Simulation summary

- Cd₃ZnS₂Se₂ [R3m, rhombohedral], (11-20) in-plane biaxial strain of +1.5%: DFT (PBEsol) cell volume per atom 25.4 A^3/atom